First-principles data

| Compound | Space group | System | Theory | Remark | Result |
|---|---|---|---|---|---|
| β-trilithium tantalate | - | cobalt substituting for lithium (Co_Li) (site 3 of 3), 1 in every 12 substituted | BEEF-vdW | doubtful: it includes the strain energy of another functional's geometry | energy of substitution 3.9 eV |
| NaLiWO4 | R3 | - | PBE0 | doubtful: it includes the strain energy of another functional's geometry | formation energy referenced to the R-3 phases of Li2WO4 and Na2WO4 1.760 meV per atom |
| IrSn2 | Fm-3m | Ti substituting for Sn, 1 in 16 | DFT (PBEsol) | doubtful | energy of substitution -1.1 eV |
| Sr3ZnIn (001) | Cmcm | d_slab = 11.3 Å | r2SCAN meta-GGA | - | surface energy σ 0.5 J m⁻² |
| PtZn3 | Pmmn | (100) surface, 8.7 Å film | r2SCAN+SOC | - | work function 4.8 eV |
| Sc2InAl5N8 | Pm | neutral Al vacancy (site 2 of 5), 32-atom cell | HSE06 hybrid DFT | doubtful: the run may have ended in a false, metastable or unconverged electronic or spin state | calculated largest spacing between adjacent energy levels near the Fermi level 1.267 eV; calculated E_gap (HOMO-LUMO) 1.267 eV; total spin magnetic moment of the cell 1 μB; maximum atom-resolved spin moment 0.555 μB |
| Ag5Cu3 (100) | I4mm | d_slab = 3.9 Å | WC | doubtful: it includes the strain energy of another functional's geometry | surface energy σ 1.4 J m⁻² |
| Mo2SSeTe2 | - | neutral tellurium vacancy (V_Te) (site 2 of 2) in a sheet, supercell size: 36 atoms, reference: pure elements | r2SCAN meta-GGA | - | E_form 2.3 eV |
| MgHg2SSe2 | Cmc21 | - | DFT (PBEsol) | - | calculated minimum direct band gap 0.332 eV |
| NbW3Mo8 | Cmmm | - | DFT (PBEsol) | - | average DOS within approximately ±0.4 eV of the Fermi level 0.569 states/eV per atom; shear modulus (VRH average) 127.8 GPa; Young's modulus E in the Hill approximation 332.9 GPa; Poisson's ratio (Voigt–Reuss–Hill average) 0.303 |
| YHBrI | P-3m1 | sheet, 1 layer | r2SCAN+D3(BJ) | - | directionally averaged hole effective mass (harmonic mean) 2.418 mₑ |
| TiNb2Si6 | C222 | aluminum substituting for silicon (Al_Si) (next to 4 Nb, 9 Si and 1 Ti), 1 in every 24 substituted | r2SCAN+D3(BJ)-ATM | doubtful: it includes the strain energy of another functional's geometry | energy of substitution 0.3 eV |